| formula | space group | system | method | result |
|---|---|---|---|---|
| wurtzite GaN | P6$_3$mc | platinum interstitial | HSE06 | distance from the Pt atom to its nearest neighbour, N (charge +4) 2.06 Å; distance from the Pt atom to its nearest neighbour, N (charge +2) 1.79 Å; distance from the Pt atom to its nearest neighbour, N (charge +1) 1.88 Å; distance from the Pt atom to its nearest neighbour, N (charge 0) 1.97 Å |
| alpha-Si3N4 | P31c | Pt on Si's site, on the 6c site with 4 N neighbours at a mean 1.74 Å | HSE06 | distance from the Pt atom to its nearest neighbour, N (charge -1) 1.98 Å; displacement of the Pt atom from the lattice site (charge -1) 0.39 Å; distance from the Pt atom to its nearest neighbour, N (charge -2) 2.01 Å; displacement of the Pt atom from the lattice site (charge -2) 0.48 Å; distance from the Pt atom to its nearest neighbour, N (charge -3) 2.03 Å; displacement of the Pt atom from the lattice site (charge -3) 0.61 Å |